Simulation summary

formula, case, functional, remark, "removal energy (at the easiest site found, with any ligands taken from the surface) [eV]"
"initially bare Al(110), after adsorbing 1.1 H per nm²", "removal of one surface atom as AlH(g), 0.90 nm² cell", rev-vdW-DF2//r²SCAN+rVV10, not checked against measurements; an upper bound, 2.67
"H-terminated Si(100)-(2×1), one H per dimer atom, after substituting Cl for 3.4 H per nm²", "removal of one surface atom as SiCl(g), A = 1.18 nm² per surface cell", r²SCAN+rVV10, not checked against measurements; an upper bound, 6.30
"initially bare Si0.5Ge0.5(100), with buckled dimers (p(2×2)), after adsorbing 1.6 HCl per nm²", "removal of one surface atom as GeH(g), 1.23 nm² cell", r²SCAN+rVV10, not checked against measurements; an upper bound; one random arrangement of the alloy, 6.01
"F-adsorbed Cu(111) (θ = 6.1 F/nm², initially adsorbate-free surface)", "removal of one surface atom as CuF(g), A = 0.66 nm² per surface cell", RPBE//r²SCAN+rVV10, not checked against measurements; an upper bound, 2.69
"hydroxylated monoclinic HfO2(001) with a bridging OH coverage of 7.6 per nm², in which 5.7 OH per nm² have been replaced by Br", "removal of one surface atom as HfBr4(g), A = 1.05 nm² per surface cell", RPBE//r²SCAN+rVV10, not checked against measurements; an upper bound, 0.42
initially bare a-Al2O3 with 14.4 HF adsorbed per nm², "removal of one surface atom as AlF3(g), A = 1.11 nm² per surface cell", RPBE//r²SCAN+rVV10, "not checked against measurements; a rebuilt layer, which a real surface needn't reach; an upper bound; one patch of a glass that a learned potential made; the slab may be too thin", 1.92